Computed values

Cu_Ga defect near the interface between amorphous Al<sub>2</sub>O<sub>3</sub> and the amorphous InGa<sub>3</sub>Zn<sub>2</sub>O<sub>8</sub> beneath it, site in the amorphous InGa<sub>3</sub>Zn<sub>2</sub>O<sub>8</sub> film, 0.4 Å off interface 1, CN = 4 (O) / HSE06 (remark: one site in one model) / net spin moment (charge state +1) 1 μB / length of the Cu atom's shortest bond, to O (charge state +1) 1.889 Å / intrinsic atomic orbital (IAO) charge of the Cu atom (charge state +1) 1.28 e / largest Hirshfeld spin of one atom, on Cu (charge state +1) 0.69 μB
hydrogen interstitial close to the amorphous La<sub>2</sub>O<sub>3</sub>/amorphous HfO<sub>2</sub> interface, within amorphous La<sub>2</sub>O<sub>3</sub>, 0.7 Å off interface 1, attached to 1 O in charge state q = +1, to 1 Hf and 2 La in charge state q = -1 / HSE06 (remark: one site in one model) / net spin moment (charge state -1) 0.00 μB / length of the H atom's shortest bond, to Hf (charge state -1) 2.037 Å / intrinsic atomic orbital (IAO) charge of the H atom (charge state -1) -0.27 e
O vacancy with added H near the amorphous HfO<sub>2</sub>/amorphous SiO<sub>2</sub> interface (model 2), a-HfO<sub>2</sub> side of interface 1, d = 1.0 Å / HSE06 (remark: one site in one model; the passivant doesn't stay bonded at the defect; its depth differs with its charge) / net spin moment (charge state +3) 0.00 μB / length of the H atom's shortest bond, to O (charge state +3) 0.962 Å / intrinsic atomic orbital (IAO) charge of the H atom (charge state +3) 0.43 e
substitutional N on the O site near the interface of Al<sub>2</sub>O<sub>3</sub> on Al<sub>0.25</sub>Ga<sub>0.75</sub>N(0001), amorphous Al<sub>2</sub>O<sub>3</sub> on Al<sub>0.25</sub>Ga<sub>0.75</sub>N(000-1) (N face), interface no. 2, 2.9 Å from the interface into the Al<sub>2</sub>O<sub>3</sub>, site with 3 Al nearest neighbours / HSE06 (remark: one site in one model; its depth differs with its charge) / net spin moment (charge state +1) 0.00 μB / length of the N atom's shortest bond, to O (charge state +1) 1.519 Å / intrinsic atomic orbital (IAO) charge of the N atom (charge state +1) -0.68 e